rVV10 run on Mo2S2SeTe (space group Pm) finished: conduction-band effective mass = 0.71 m_e
MACE-MPA-0 (machine-learned potential) run on Ti₄NiC₂ (space group Cmcm), Fe at the Ni position, on 1 of 6 sublattice sites finished: substitutional energy = 0.52 eV
HSE run on CaCo₄As₂(100) surface (space group P4₂/mnm), 14.4-Å-thick slab finished: workfunction = 4.56 eV
HSE run on Ag₂HfS₂Te (space group C2/m) finished: mean nearest-neighbour (NN) distance of tellurium for a coordination number of 6 = 3.009 Å
GGA-PBEsol run on BaPd₂InGe(100) surface (space group P4/nmm), 9.0-Å-thick slab (remark: doubtful) finished: average DOS within approximately ±0.2 eV of the Fermi level = 0.748 states/eV per atom
GGA-PBEsol run on ordered Hf₀.₅Zr₁.₅Pd(110) surface (space group P4mm), 4.7-Å-thick slab finished: average DOS within approximately ±0.2 eV of the Fermi level = 1.194 states/eV per atom
GGA-PBEsol run on BaPdSn₃(100) surface (space group I4mm), 9.8-Å-thick slab finished: workfunction = 3.82 eV
GGA-PBEsol run on Rh₃Ni (space group Fmmm) (remark: doubtful: it relaxed to a cell whose proportions differ from the given one's by over 8%) finished: calculated electronic band gap = 0.00 eV
HSE run on CdZn2S3 (space group Imm2), (100) surface, 3.9 Å film finished: calculated electronic band gap = 3.58 eV
BEEF-vdW run on Mg3La2Zn3 (space group R3m), Al substituting for Zn (site 1 of 3), 1 in 12 finished: average DOS within approximately ±0.4 eV of the Fermi level = 0.476 states/eV per atom
GGA-PBEsol run on MnFeSn4 (space group I422), (100) surface, 6.5 Å film finished: net spin moment = 0.66 Bohr magnetons per atom
r²SCAN run on Cu₂HgSnTe₄ (space group I4̄2m), Ni at the Hg position, on 1 of 4 sublattice sites finished: calculated gap between the highest occupied and lowest unoccupied levels = 0.000 eV
HSE run on MnNi₂, (001) thin film, film thickness ~11 Å, {100}-oriented with respect to the parent cubic axes finished: workfunction = 4.41 eV
MACE-MPA-0+D3(BJ) (machine-learned potential) run on ordered Mg₀.₄Zn₀.₆O (space group C2) finished: enthalpy of formation = -2.08 eV atom⁻¹
mTASK run on AuAlS2 (space group C2/c), (001) surface, 8.8 Å film finished: ionisation energy = 5.84 eV
r²SCAN run on Pt₆Zn₂PbSb₃ (space group Pm) finished: mass density = 13.27 g cm⁻³, mean nearest-neighbor separation = 2.658 Å, length of lattice vector a = 6.941 Å, lattice parameter b = 5.516 Å, unit-cell parameter c = 6.967 Å, β angle of the conventional unit cell = 118.5 °